- In3AsS2 (Immm), neutral As vacancy, 30-atom cell: DFT-PBEsol average DOS within approximately ±0.4 eV of the Fermi level 0.271 states/eV per atom
- tetragonal Ni₄Sc₅Mg (110) surface (P4/mmm, tetragonal), 4.5 Å film: HISS average DOS within approximately ±0.2 eV of the Fermi level 0.573 states/eV per atom
- monoclinic La₆SbBi₅ (C2/m, monoclinic): DFT-PBEsol formation enthalpy -1.10 eV/atom
- MgCd2Cl6 (C2/m), sheet, 2 layers: DFT (LDA) electron affinity (EA) 4.37 eV
- tetragonal CuCaO₂ (P4/mmm, tetragonal), Hf-on-Ca substitution, 1 in 8: DFT-r2SCAN average DOS within approximately ±0.4 eV of the Fermi level 0.159 states/eV per atom
- Sb13PSe14Te7 (R3): HSEsol+SOC calculated widest band gap in the vicinity of the Fermi level 0.339 eV, calculated highest occupied to lowest unoccupied eigenvalue gap 0.339 eV
- orthorhombic CuZr₂Si₄ (001) surface (Cmcm, orthorhombic), 3.7 Å film: PET-OMat-S (machine-learned potential) surface energy γ 1.45 J/m²
- monoclinic AgScTe₂ (P2/m, monoclinic): DFT-r2SCAN V/N 29.2 A^3/atom
- orthorhombic Cd₅S₂Se₃ (100) surface (Imm2, orthorhombic), 6.3 Å film: DFT (LDA) electron affinity (EA) 4.47 eV
- rhombohedral AuCo₃Sb₁₂ (R3̄, rhombohedral), neutral Au-on-Sb antisite defect (next to 2 Co), 32-atom cell: DFT-HSE06 average DOS within approximately ±0.4 eV of the Fermi level 0.231 states/eV per atom
- orthorhombic Ga₃NAsSb (100) surface (Imm2, orthorhombic), 7.5 Å film: DFT (LDA) work function Φ 4.67 eV
- wurtzite cadmium oxide (112̄0) surface (P6₃mc, hexagonal), 5.4 Å film: DFT-r2SCAN electron affinity (EA) 4.77 eV
- rhombohedral CuAg (R3̄m, rhombohedral): DFT-r2SCAN average DOS within approximately ±0.4 eV of the Fermi level 0.288 states/eV per atom
- tetragonal Mo₂V (001) surface (I4/mmm, tetragonal), 13.8 Å film: rev-vdW-DF2 calculated VBM–CBM gap 0.00 eV
- hexagonal Cu₂MgBa (P6₃/mmc, hexagonal), Mn-on-Cu substitution, 1 in 16: N12 (remark: doubtful) total magnetic moment per cell 3.592 μB
- monoclinic HgRbF₂Br (010) surface (P2₁/m, monoclinic), 9.7 Å film: DFT-HSE06 ionization potential (IP) 7.14 eV
- monoclinic Tl₅Cl₃Br₂ (C2/m, monoclinic), O-on-Cl substitution (6-fold site), 16.7% O: DFT (LDA) calculated widest band gap in the vicinity of the Fermi level 1.623 eV, calculated highest occupied to lowest unoccupied eigenvalue gap 0.000 eV
- trigonal Cu₂AgRu (112̄0) surface (P3m1, trigonal), 8.0 Å film: DFT (LDA) (remark: doubtful) work function Φ 4.51 eV
- Ba2GeO4 (Ama2): DFT-PBEsol formation enthalpy -2.54 eV/atom
- trigonal Nb₂SiSSe (P3m1, trigonal): PBEsol+DMFT largest long-lived d-shell local moment in the paramagnetic state 0.123 μB, max. d-shell μ_inst 1.718 μB, quasi-particle mass in units of the bare band mass 1.090
- Ni₅Pt₂Fe₂, (100) thin film, about 12 Å thick (on the ordered crystal's own axes): DFT-HSE06 work function Φ 4.37 eV
- trigonal CuSc₃Mg₃Ge₂ (P31m, trigonal), Ga-on-Ge substitution, 1 in 6: r²SCAN-L average DOS within approximately ±0.4 eV of the Fermi level 0.413 states/eV per atom
- MgHf2Ni4Al (P-3m1): SevenNet-l3i5 (machine-learned potential) min. optical phonon freq. at Γ (imag. as negative) 78.37 cm^-1
- Nb4InGaB2 (P-6m2): DFT-r2SCAN unit cell dimension a 3.221 Å, c-axis length 14.09 Å